{"compound": "hexagonal Mg3Ni2PtIn3", "space_group": "P-62m, #189", "method": "DFT-r2SCAN", "spectral position of the reflectivity minimum [nm]": 500, "dip reflectance [%]": 53}
{"compound": "trigonal SrAlSi2", "space_group": "P-3m1, #164", "method": "DFT-r2SCAN", "compression modulus [GPa]": 60}
{"compound": "monoclinic TlMnSnBr5", "space_group": "C2/c, #15", "method": "r²SCAN+U+rVV10", "me* [mₑ]": 1.10}
{"compound": "ScNiRhGa", "space_group": "F-43m", "method": "DFT-r2SCAN", "average volume of scandium atoms by Bader partitioning [Å3]": 9.5, "average volume of nickel atoms by Bader partitioning [Å3]": 14.4, "average volume of rhodium atoms by Bader partitioning [Å3]": 19.4, "average volume of gallium atoms by Bader partitioning [Å3]": 13.8}
{"compound": "tetragonal Nb2PtBe2", "space_group": "P4/mbm, #127", "method": "DFT-r2SCAN", "volume [Å3/atom]": 13.4}
{"compound": "monoclinic Sc2Ni2Zn3", "space_group": "C2/m, #12", "method": "DFT-r2SCAN", "absorption cross section per unit volume of a small sphere in water from 400 to 700 nm [μm²/μm³]": 18, "absorption cross section per unit volume of a small sphere in water from 700 to 1350 nm [μm²/μm³]": 4.7}
{"compound": "Zn3Ga2(SeO3)6", "space_group": "P21/c", "method": "DFT-r2SCAN", "splitting of the top two valence bands [eV]": 0.00}
{"compound": "tetragonal MgCN2", "space_group": "I-42d, #122", "method": "DFT-r2SCAN", "electron effective mass for density of states calculations [mₑ]": 0.72, "Nc at 300 K [cm^-3]": 1.5e+19, "gap to the next-higher conduction band [eV]": 1.25, "effective mass of holes [mₑ]": 4.0, "effective hole mass for density of states calculations [mₑ]": 11, "effective density of states in the valence band at 300 K [cm^-3]": 9.3e+20}
{"compound": "triclinic In2CrSnCl6", "space_group": "P-1, #2", "method": "r²SCAN+U+rVV10 shifted to the HSE06 gap", "refractive index (589 nm, 22° from c)": 2.13, "n(589 nm) at 13° from the b axis": 2.16, "principal refractive index at 589 nm (47° from a)": 2.18}
{"compound": "triclinic C14H13CuN3OS", "space_group": "P-1, #2", "method": "r²SCAN+rVV10 shifted to the HSE06 gap", "n(589 nm) at 40° from the b axis": 1.63, "principal refractive index at 589 nm (17° from a)": 2.02, "refractive index (589 nm, 43° from c)": 2.17}
{"compound": "monoclinic C7H6CdN4S2", "space_group": "P2_1/c, #14", "method": "r²SCAN+rVV10", "elastic stiffness C44 [GPa]": 10.5, "elastic stiffness C55 [GPa]": 13.5, "elastic stiffness C66 [GPa]": 6.1, "elastic stiffness C15 [GPa]": -2.3, "elastic stiffness C25 [GPa]": 3.7, "elastic stiffness C35 [GPa]": -10.6}
{"compound": "tetragonal Sc2RhPd", "space_group": "P4/mmm, #123", "method": "DFT-r2SCAN", "compression modulus [GPa]": 134}
{"compound": "tetragonal Ca5Au2Ga", "space_group": "I4/mcm, #140", "method": "DFT-r2SCAN", "average volume of calcium atoms by Bader partitioning [Å3]": 16.9, "average volume of gold atoms by Bader partitioning [Å3]": 40.5, "average volume of gallium atoms by Bader partitioning [Å3]": 60.5}
{"compound": "tetragonal YRh2Zn2", "space_group": "P4/mbm, #127", "method": "DFT-r2SCAN", "per-atom electron population of the occupied Y(4d) states": 2.3, "normalized first moment of the occupied Y 4d projected density of states about EF [eV]": -2.66, "per-atom electron population of the occupied Rh(4d) states": 8.6, "normalized first moment of the occupied Rh 4d projected density of states about EF [eV]": -2.25, "per-atom electron population of the occupied Zn(3d) states": 9.9, "normalized first moment of the occupied Zn 3d projected density of states about EF [eV]": -7.24}
{"compound": "tetragonal HfCoBC", "space_group": "P4/nmm, #129", "method": "DFT-r2SCAN", "DOS(EF) (with SOC) [per eV per atom]": 0.24, "spin-orbit-corrected cohesive energy E_coh [eV atom⁻¹]": 6.74}
{"compound": "monoclinic C10H21NO3", "space_group": "P2_1, #4", "method": "r²SCAN+rVV10", "per-atom electron population of the occupied C(2p) states": 2.9, "occupied C 2p band centre relative to the VBM [eV]": -4.33, "per-atom electron population of the occupied H(1s) states": 0.7, "occupied H 1s band centre relative to the VBM [eV]": -4.88, "per-atom electron population of the occupied O(2p) states": 4.8, "occupied O 2p band centre relative to the VBM [eV]": -2.52}
{"compound": "TaNbNi4Ir2", "space_group": "Amm2", "method": "DFT-r2SCAN", "shortest Ni–Ir bond length [Å]": 2.57, "closest Ni–Ni contact distance [Å]": 2.59, "shortest Nb–Ni bond length [Å]": 2.60, "shortest Ta–Ir bond length [Å]": 2.62}
{"compound": "cubic Hf2CrIr", "space_group": "Fm-3m, #225", "method": "DFT-r2SCAN", "DOS(EF) (with SOC) [per eV per atom]": 0.83, "spin-orbit-corrected cohesive energy E_coh [eV atom⁻¹]": 5.98}
{"compound": "Sc3ZnAl", "space_group": "Cmcm", "method": "DFT-r2SCAN", "electronic density of states at the Fermi level N(EF) [per eV per atom]": 0.61}
{"compound": "Sr3PdSn3Ge2", "space_group": "P-62m", "method": "DFT-r2SCAN", "width of the photon-energy range with hyperbolic dispersion [eV]": 0.00, "mean interband ε″ (800–2500 nm)": 27}
{"compound": "orthorhombic Sc11Pd4Ga9", "space_group": "Cmmm, #65", "method": "DFT-r2SCAN", "volume [Å3/atom]": 18.4}
{"compound": "Ca5P3", "space_group": "Pnma", "method": "r²SCAN+rVV10", "conduction-band effective mass along b [mₑ]": 1.1, "electron mass parallel to the a-axis [mₑ]": 1.4, "conduction-band effective mass along c [mₑ]": 1.8}
{"compound": "La2Ir4ZnSi3", "space_group": "P-4m2", "method": "DFT-r2SCAN", "intraband plasma frequency [eV]": 3.65, "Fermi-surface rms average of vF [×10⁵ m/s]": 3.80, "bulk resistivity × electron mean free path [×10⁻¹⁶ Ω m²]": 15.5, "ħω_p,min [eV]": 2.87, "ωp,max [eV]": 3.99, "ρλ product along the best axis [×10⁻¹⁶ Ω m²]": 13.6}
{"compound": "Sc4Pt3Al16", "space_group": "P4/mmm", "method": "DFT-r2SCAN", "shortest Pt–Al bond length [Å]": 2.44, "closest Al–Al contact distance [Å]": 2.58, "shortest Sc–Al bond length [Å]": 2.93}
{"compound": "orthorhombic Sc6In5Al", "space_group": "Cmmm, #65", "method": "DFT-r2SCAN", "avg. Bader charge (Sc) [e]": 1.26, "avg. Bader charge (In) [e]": -1.30, "avg. Bader charge (Al) [e]": -1.03}
{"compound": "monoclinic Cs8O3Cl2", "space_group": "C2/m, #12", "method": "DFT-r2SCAN", "Eg (r2SCAN, no SOC) [eV]": 1.51}
{"compound": "ScV3O9", "space_group": "C2/c", "method": "DFT-HSE06", "theoretical VBM–CBM gap [eV]": 4.11}
{"compound": "monoclinic K2YUSe4", "space_group": "P2/m, #10", "method": "r²SCAN+rVV10", "formation enthalpy [eV atom⁻¹]": -1.84}
{"compound": "ZnSn2O2(PO4)2", "space_group": "Fdd2", "method": "DFT-r2SCAN", "electron mass parallel to the a-axis [mₑ]": 0.41, "conduction-band effective mass along b [mₑ]": 0.44, "conduction-band effective mass along c [mₑ]": 0.45}
{"compound": "tetragonal ordered Ba0.25Sr0.75In", "space_group": "P4/mmm, #123", "method": "DFT-r2SCAN", "remark": "metallic, and in good metals electrons carry most of the heat", "ratio of bulk to shear moduli (K/G)": 1.52, "compressional wave velocity [km s⁻¹]": 3.27, "S-wave velocity VS [km s⁻¹]": 1.94, "average speed of sound [km s⁻¹]": 2.15, "TD [K]": 196, "minimum phonon thermal conductivity [W/m·K]": 0.37}
{"compound": "tetragonal Tl2CuMnCl6", "space_group": "I4/m, #87", "method": "r²SCAN+U", "ratio of bulk to shear moduli (K/G)": 2.36, "compressional wave velocity [km s⁻¹]": 3.10, "S-wave velocity VS [km s⁻¹]": 1.61, "average speed of sound [km s⁻¹]": 1.80, "TD [K]": 185, "minimum phonon thermal conductivity [W/m·K]": 0.42}
{"compound": "rhombohedral Sc3In3UTe8", "space_group": "R-3m, #166", "method": "r²SCAN+rVV10", "net magnetic moment μ [μB/atom]": 0.16}